First-principles data

Cd2HgZn2S5 (space group R3m) was studied in Stillinger-Weber (force field), where its min. optical phonon freq. at Γ (imag. as negative) equals 44.71 1/cm.
The (001) surface of monoclinic HfO2 (space group P21/c) (5.2 Å film) was studied in HSE06@PBE, where its calculated energy band gap equals 6.15 eV. Measurements on bulk HfO2 (monoclinic, P21/c) find a band gap of 5.7 eV.
Within PBE+D3(BJ), Sn₄S₆TeSe (space group Pm) is found to have an E_f of -0.43 eV/atom.
A neutral B interstitial (Bᵢ) in HfTi₂CN₂ (space group P3m1) (supercell of 24 atoms) was studied in DFT (LDA), where its DOS near EF (about ±0.4 eV) equals 0.301 states/eV per atom.
Within DFT-PBE, HfMoN2 (space group P-6m2) is found to have a min. optical phonon freq. at Γ (imag. as negative) of 147.6 1/cm.
Within EAM (force field), the Mg-Cu-Ag compound Mg₂CuAg₃ (space group R3̄m) is found to have a volume per atom of 18.5 Å3/atom.
Within DFT-PBE, ordered In₂S₂.₅Se₀.₅ (space group C2) is found to have a closest atom–atom distance of 2.577 Å.
Within LAK, a neutral Pd vacancy (V_Pd) in SrPd₂Ge₂ (strontium palladium germanide) (space group I4/mmm) (25-atom supercell, referenced to the pure elements) (remark: doubtful: it includes the strain energy of another functional's geometry) is found to have an E_form of 1.26 eV.